LDA run on polar orthorhombic (Pca21) HfO2 with Al on 6.25% of the cation sites and compensating vacancies on 1.56% of the O sites, (111) film at -1% biaxial strain, one quasi-random Hf30Al2O63 cell, single domain, axis 1 the long one and 3 along the polarization as counted from fluorite (remark: not checked against measurements) finished: piezoelectric charge constant d33,f of a clamped film, perpendicular to the film plane = -4.47 pm/V
LDA run on wurtzite GaN alloyed with Ca and Si at 8.33% and 8.33% of the cation sites, respectively, (0001) film, +2% biaxial strain, one Ga40Ca4Si4N48 SQS, single-domain (remark: the same calculation in r2SCAN+rVV10 missed its lab check) finished: piezoelectric charge constant d33,f of a clamped film, perpendicular to the film plane = 3.81 pm/V
r²SCAN+rVV10 run on wurtzite GaN alloyed with In at 33.3% of the cation sites, (0001) film, -2% biaxial strain, one Ga32In16N48 SQS, single-domain (remark: this method missed its lab check) finished: piezoelectric charge constant d33,f of a clamped film, perpendicular to the film plane = 1.97 pm/V
LDA run on Pca2₁ ZrO2 with 6.25% Ce on the cation sites, coherently strained (111) film, -1% biaxial, disorder represented by one Zr30Ce2O64 quasirandom cell, single ferroelectric domain, 1-axis long, 3-axis parallel to the fluorite-referenced polarization (remark: not checked against measurements) finished: piezoelectric charge constant d33,f of a clamped film, perpendicular to the film plane = -3.00 pm/V
r²SCAN+rVV10 run on lanthanum-doped Hf0.5Zr0.5O2 in the polar Pca2_1 phase, La on 12.5% of cation sites with compensating V_O on 3.12% of O sites, coherently strained (111) film, 0% biaxial, disorder represented by one Hf14Zr14La4O62 quasirandom cell, single ferroelectric domain, 1-axis long, 3-axis parallel to the fluorite-referenced polarization (remark: not checked against measurements; functionals disagree widely) finished: piezoelectric charge constant d33,f of a clamped film, perpendicular to the film plane = -3.54 pm/V
PBEsol run on orthorhombic (oIII, Pca2_1) ZrO2 with 3.12% of its oxygen sites left vacant without charge compensation, (111) film, biaxial misfit strain +2%, Zr32O62 computational cell, one domain, axis 1 longest, P defined relative to fluorite and pointing along axis 3 (remark: not checked against measurements) finished: piezoelectric charge constant d33,f of a clamped film, perpendicular to the film plane = -0.72 pm/V
r2SCAN run on wurtzite AlN alloyed with Mg and Ti at 16.7% and 16.7% of the cation sites, respectively, (0001) film, -3% biaxial strain, one Al32Mg8Ti8N48 SQS, single-domain (remark: the same calculation in r2SCAN+rVV10 missed its lab check) finished: piezoelectric charge constant d33,f of a clamped film, perpendicular to the film plane = 2.99 pm/V
PBEsol run on polar Pca2₁ orthorhombic HfO2, (111) layer strained biaxially by -1%, no domain walls, long axis as 1 and polarization direction as 3, fluorite taken as the nonpolar reference (remark: not checked against measurements) finished: piezoelectric charge constant d33,f of a clamped film, perpendicular to the film plane = -2.10 pm/V
r²SCAN+rVV10 run on strontium-doped HfO2 in the polar Pca2_1 phase, Sr on 3.12% of cation sites with compensating V_O on 1.56% of O sites, coherently strained (111) film, +2% biaxial, disorder represented by one Hf31SrO63 quasirandom cell, single ferroelectric domain, 1-axis long, 3-axis parallel to the fluorite-referenced polarization (remark: not checked against measurements) finished: piezoelectric charge constant d33,f of a clamped film, perpendicular to the film plane = -1.23 pm/V
PBEsol run on polar Pca2₁ orthorhombic Hf0.5Zr0.5O2, coherently strained (011) film, -3% biaxial, disorder represented by one Hf16Zr16O64 quasirandom cell, single ferroelectric domain, 1-axis long, 3-axis parallel to the fluorite-referenced polarization (remark: not checked against measurements) finished: piezoelectric charge constant d33,f of a clamped film, perpendicular to the film plane = -0.65 pm/V
r²SCAN+rVV10 run on wurtzite GaN alloyed with Lu at 16.7% of the cation sites, (0001) film, 0% biaxial strain, one Ga40Lu8N48 SQS, single-domain (remark: this method missed its lab check) finished: piezoelectric charge constant d33,f of a clamped film, perpendicular to the film plane = 4.25 pm/V
r²SCAN+rVV10 run on polar orthorhombic (Pca21) ZrO2 with Ba on 3.12% of the cation sites and compensating vacancies on 1.56% of the O sites, (111) film at 0% biaxial strain, one quasi-random Zr31BaO63 cell, single domain, axis 1 the long one and 3 along the polarization as counted from fluorite (remark: not checked against measurements) finished: piezoelectric charge constant d33,f of a clamped film, perpendicular to the film plane = -2.90 pm/V
r²SCAN+rVV10 run on strontium-doped ZrO2 in the polar Pca2_1 phase, Sr on 3.12% of cation sites with compensating V_O on 1.56% of O sites, coherently strained (001) film, 0% biaxial, disorder represented by one Zr31SrO63 quasirandom cell, single ferroelectric domain, 1-axis long, 3-axis parallel to the fluorite-referenced polarization (remark: not checked against measurements) finished: piezoelectric charge constant d33,f of a clamped film, perpendicular to the film plane = -4.47 pm/V
r2SCAN run on wurtzite Al0.75Sc0.25N with B on 8.33% of the cation sites, (0001) film at -3% biaxial strain, one quasi-random Al32Sc12B4N48 cell, single domain (remark: the same calculation in r2SCAN+rVV10 missed its lab check) finished: piezoelectric charge constant d33,f of a clamped film, perpendicular to the film plane = 4.38 pm/V
LDA run on wurtzite AlN alloyed with Mg and Ta at 25% and 12.5% of the cation sites, respectively, (0001) film, 0% biaxial strain, one Al30Mg12Ta6N48 SQS, single-domain (remark: the same calculation in r2SCAN+rVV10 missed its lab check) finished: piezoelectric charge constant d33,f of a clamped film, perpendicular to the film plane = 10.72 pm/V
LDA run on gadolinium-doped ZrO2 in the polar Pca2_1 phase, Gd on 6.25% of cation sites with compensating V_O on 1.56% of O sites, coherently strained (001) film, +1% biaxial, disorder represented by one Zr30Gd2O63 quasirandom cell, single ferroelectric domain, 1-axis long, 3-axis parallel to the fluorite-referenced polarization (remark: not checked against measurements) finished: piezoelectric charge constant d33,f of a clamped film, perpendicular to the film plane = -4.67 pm/V